Calculated properties

Task: estimate the r²SCANh result for Ca5Ta4O15 (P-3c1) (remark: without LO-TO splitting).
Answer: highest zone-center phonon 945 cm-1

Q: What does r²SCAN+rVV10 give for the (201) surface of Ba3Sc(CO3)F7 (Cmcm)?
A: The surface energy is 0.7 J/m2.